LAK on r2SCAN geometries predicts that an O atom (bonded to 1 In, 1 Ga and 1 Zn; 3.58 Å from the defect) at an O vacancy holding one H (charge +1; as H on metal; the missing O was bonded to 1 In, 1 Ga and 1 Zn; nearest metals Zn at 2.0 Å, Ga at 2.0 Å, In at 2.5 Å, Ga at 2.7 Å and Ga at 3.1 Å) in non-crystalline InGaZnO4 (remark: such values missed their lab check; a learned potential made the glass) has a ¹⁷O quadrupole coupling constant (C_Q) of 4.71 MHz.